Calculated properties

B19 RhMo, [010] axis strained uniaxially by +2.4% by AM05 (remark: doubtful) -> energy relative to the unstrained cell 11.45 meV/atom
Al₃Ga₃P₂Sb₄ [P3m1], constrained to the Ga₃Al₃P₂As₄ lattice by optPBE-vdW -> density of states within about 0.4 eV of the Fermi level 0.064 states/eV per atom
ZnHg₂CdTe₄ [I4̄] by DFT (PBEsol) -> elastic constant C44 22.53 GPa, Poisson's ratio (Hill average) 0.336, longitudinal speed of sound in a polycrystal 3.062 km/s, transverse speed of sound in a polycrystal 1.521 km/s, elastic Debye temperature 159.1 K
ordered MoSn₁.₅Ge₀.₅ [Fmm2], constrained to the Mo₂Sn₃Pb lattice by DFT (PBEsol) -> calculated band gap 0.00 eV
RhPt5 [C2/m] by HSE06 hybrid DFT -> volume 14.9 Å³/atom
AlGaIn₂O₆ [P6̄m2] by r2SCAN meta-GGA (remark: doubtful: two programs disagree under PBEsol) -> lattice thermal conductivity along the c axis at 300 K 20.05 W/(m K)
HfLi₄S₄ [I4̄2m] by optB88-vdW -> mean electron effective mass 0.69 m_e
In₂Au₃Ti [P4/mmm] by optB86b-vdW -> density of states within about 0.2 eV of the Fermi level 0.470 states/eV per atom, spin polarisation near the Fermi level 15.29 %, largest spin moment on one atom 0.685 μB
L12 Ir₃Nb, [111] axis strained uniaxially by +3% by DFT (PBEsol) (remark: without LO-TO splitting) -> highest zone-center phonon frequency 182 cm-1
La₂MgCa [Fm3̄m] by BLYP -> formation energy -0.01 eV/atom
Mo₃SiGe₅ [C2] by MACE-MPA-0 (machine-learned potential) -> formation energy -0.17 eV/atom
InZnNi₂Pt₂Sc₂ [P4̄m2] by optPBE-vdW -> formation energy -0.70 eV/atom